compound  system  theory  remark  result
a-InGaO (In:Ga = 1:2)  In atom (neighbours O at 2.11, 2.12, 2.12 and 2.30 Å; nearest metal Ga at 2.88 Å; 3.34 Å from the defect) at an O vacancy holding one H (charge 0; as H on metal; the missing O was bonded to 1 In and 2 Ga; nearest metals Ga at 1.6 Å, Ga at 1.7 Å, In at 2.9 Å, Ga at 3.1 Å and Ga at 3.2 Å)  LAK on r²SCAN geometries  a learned potential made the glass; this form is never the stable one in HSE06  atomic s spin population ρ$_{s}$ in the PAW sphere 0.042 electrons; on-site p spin magnetisation within the PAW radius 0.056 electrons; d-orbital spin population in the atom's PAW sphere 0.015 electrons
a-GaZnO (Ga:Zn = 2:1)  H atom (neighbours Ga at 1.68 Å (which has 4 O), Ga at 1.68 Å (4 O); nearest O at 2.39 and 2.55 Å) at an O vacancy holding one H (charge 0; as H on metal; the missing O was bonded to 3 Ga; nearest metals Ga at 1.5 Å, Ga at 2.0 Å, Ga at 2.7 Å, Zn at 2.8 Å and Zn at 3.4 Å)  DFT (r2SCAN)  a learned potential made the glass; this form is never the stable one in HSE06  atomic s spin population ρ$_{s}$ in the PAW sphere 0.002 electrons
a-GaZnO (Ga:Zn = 5:1)  Ga atom (neighbours O at 1.89, 1.89 and 1.91 Å; H at 1.84 Å; nearest metal Ga at 2.63 Å; 1.7 Å from the defect) at an O vacancy holding one H (charge 0; as H on metal; the missing O was bonded to 3 Ga; nearest metals Ga at 1.7 Å, Ga at 1.9 Å, Ga at 2.1 Å, Ga at 3.4 Å and Ga at 3.5 Å)  DFT (r2SCAN)  a learned potential made the glass; it may ionize in a larger cell; this form is never the stable one in HSE06  atomic s spin population ρ$_{s}$ in the PAW sphere 0.042 electrons; on-site p spin magnetisation within the PAW radius 0.040 electrons; d-orbital spin population in the atom's PAW sphere 0.010 electrons
a-InZnO (In:Zn = 1:2)  Zn atom (neighbours O at 1.96, 2.00, 2.00 and 2.02 Å; H at 1.76 Å; nearest metal Zn at 2.88 Å; 1.76 Å from the defect) at an O vacancy holding two H (charge +1; as two H on metals; the missing O was bonded to 2 In and 2 Zn; nearest metals Zn at 1.9 Å, In at 2.1 Å, In at 2.3 Å, Zn at 3.0 Å and Zn at 3.4 Å)  DFT (r2SCAN)  a learned potential made the glass; this form is never the stable one in HSE06  atomic s spin population ρ$_{s}$ in the PAW sphere -0.008 electrons; on-site p spin magnetisation within the PAW radius -0.002 electrons; d-orbital spin population in the atom's PAW sphere 0.075 electrons
a-InGaZnO$_{4}$ (cooling rate 270 K/ps)  O atom (neighbours Ga at 1.82 Å (which has 4 O), In at 2.03 Å (4 O), Zn at 2.18 Å (3 O); 1.95 Å from the defect) at an O vacancy holding one H (charge 0; as H on metal; the missing O was bonded to 1 In, 1 Ga and 1 Zn; nearest metals Zn at 1.4 Å, Ga at 2.0 Å, In at 3.0 Å, In at 3.2 Å and Ga at 3.3 Å)  HSE06 on r²SCAN geometries  a learned potential made the glass; it may ionize in a larger cell; this form is never the stable one in HSE06  atomic s spin population ρ$_{s}$ in the PAW sphere 0.006 electrons; on-site p spin magnetisation within the PAW radius 0.093 electrons
amorphous InGaZnO_x (In/Ga/Zn molar ratio 1/3/2)  Zn atom (neighbours O at 1.86 and 1.89 Å; nearest metal Ga at 2.79 Å; 1.39 Å from the defect) at an O vacancy holding one H (charge 0; as H on metal; the missing O was bonded to 2 Ga and 1 Zn; nearest metals Zn at 1.4 Å, Ga at 1.9 Å, Ga at 2.3 Å, Zn at 3.1 Å and Zn at 3.7 Å)  HSE06 on r²SCAN geometries  a learned potential made the glass; this form is never the stable one in HSE06  atomic s spin population ρ$_{s}$ in the PAW sphere 0.043 electrons; on-site p spin magnetisation within the PAW radius 0.057 electrons; d-orbital spin population in the atom's PAW sphere 0.016 electrons
amorphous InGaZnO_x (In/Ga/Zn molar ratio 2/1/1)  In atom (neighbours O at 2.07, 2.11, 2.15 and 2.22 Å; nearest metal In at 3.12 Å; 2.15 Å from the defect) with the most spin in its sphere at an O vacancy (charge +1; the missing O was bonded to 2 In and 2 Zn; nearest metals In at 2.1 Å, Zn at 2.2 Å, In at 2.3 Å, Zn at 2.5 Å and Zn at 3.5 Å)  DFT (r2SCAN)  a learned potential made the glass; it may ionize in a larger cell; this form is never the stable one in HSE06  atomic s spin population ρ$_{s}$ in the PAW sphere 0.055 electrons; on-site p spin magnetisation within the PAW radius 0.034 electrons; d-orbital spin population in the atom's PAW sphere 0.010 electrons
amorphous form of Ga$_{2}$O$_{3}$  Ga atom (neighbours O at 1.84, 1.85, 1.86 and 1.95 Å; nearest metal Ga at 2.95 Å; 2.09 Å from the defect) at an O vacancy (charge +1; the missing O was bonded to 4 Ga; nearest metals Ga at 1.7 Å, Ga at 2.1 Å, Ga at 2.2 Å, Ga at 2.3 Å and Ga at 3.3 Å)  HSE06 on r²SCAN geometries  a learned potential made the glass; this form is never the stable one in HSE06  atomic s spin population ρ$_{s}$ in the PAW sphere 0.006 electrons; on-site p spin magnetisation within the PAW radius 0.011 electrons; d-orbital spin population in the atom's PAW sphere 0.009 electrons